Computed values

crystal	system	functional	remark	defect level (+3/+2) above E_V of a-InGa3Zn2O8 [eV]	defect level (+2/+1) above E_V of a-InGa3Zn2O8 [eV]	defect level (+1/-1) above E_V of a-InGa3Zn2O8 [eV]
Ga vacancy decorated with 2 H near the a-Al2O3/a-InGa3Zn2O8 heterointerface	2.2 Å into the amorphous InGa3Zn2O8 from interface 1	TASK	one site in one model; the glass itself may hold the carrier; includes a wider rearrangement of the stack; the same calculation in HSE06 missed its lab check	0.26	0.21	0.10